When wurtzite GaN with Zn on 16.7% of the cation sites and Zr on 16.7% of the cation sites ((0001) film at -2% biaxial strain, one quasi-random Ga32Zn8Zr8N48 cell, uniform polarization reversal through the layered hexagonal structure) is calculated with LDA (remark: the same calculation in r2SCAN+rVV10 missed its lab check; real films switch at far lower fields), the intrinsic coercive field from the path's steepest slope (forward) is 38.4 MV/cm and the intrinsic coercive field from the path's steepest slope (backward) is 37.9 MV/cm. When polar orthorhombic (Pca21) ZrO2 with Y on 9.38% of the cation sites and V on 9.38% of the cation sites (zero stress, single Zr26Y3V3O64 SQS, homogeneous polarization switching via Pbcm, O ions crossing the cation planes) is calculated with PBEsol (remark: the same calculation in r2SCAN+rVV10 missed its lab check; the polar phase is strongly distorted; real films switch at far lower fields), the intrinsic coercive field from the path's steepest slope (forward) is 12.0 MV/cm and the intrinsic coercive field from the path's steepest slope (backward) is 8.1 MV/cm.